First-principles data

Task: estimate the r²SCAN+rVV10 result for NbTe2 (R-3m).
Answer: formation energy -0.51 eV/atom

Task: estimate the r²SCAN result for Mg4(CN2)3(N3)2 (R-3m).
Answer: formation energy -0.44 eV/atom

Q: What does r²SCAN give for CoCl2·2H2O (C2/m)?
A: The formation energy is -1.02 eV/atom.

Task: estimate the r²SCAN+U result for RbNiPdF5 (Pmmm).
Answer: formation energy -2.09 eV/atom

Task: estimate the r²SCAN result for RbFe2Cl2F5 (I4/mmm).
Answer: formation energy -2.29 eV/atom

Task: estimate the r²SCAN+rVV10 result for LiOsWO6 (Pbcn).
Answer: formation energy -1.86 eV/atom

Q: What does r²SCAN give for Dy2CO (R-3m)?
A: The formation energy is -1.98 eV/atom.

Task: estimate the r²SCAN+rVV10 result for B1 LiF.
Answer: formation energy -3.20 eV/atom
Measurements on it find a formation enthalpy of -616 kJ/mol (298 K).

Q: What does r²SCANh give for BaPa2O6 (P63/mcm)?
A: The formation energy is -3.74 eV/atom.

Q: What does r²SCAN give for Na3Fe2N4 (P-1)?
A: The formation energy is -0.17 eV/atom.

Task: estimate the r²SCAN result for AcPaO4 (P4/mmm).
Answer: formation energy -3.88 eV/atom

Q: What does r²SCAN+U give for Ag3NiCl8 (P-3)?
A: The formation energy is -0.61 eV/atom.

Q: What does r²SCAN+rVV10 give for chalcopyrite CdGeAs2?
A: The formation energy is -0.13 eV/atom.
Measurements on CdGeAs2 (I-42d) find a formation enthalpy of -64.8 kJ/mol.

Q: What does r²SCAN+rVV10 give for YICl (P21/m)?
A: The formation energy is -1.92 eV/atom.

Task: estimate the r²SCAN+rVV10 result for cubic struvite analogue CsMgAsO4·6H2O.
Answer: formation energy -1.40 eV/atom

Q: What does r²SCAN+U give for Rb2VO(P2O7) (Pnma)?
A: The formation energy is -2.56 eV/atom.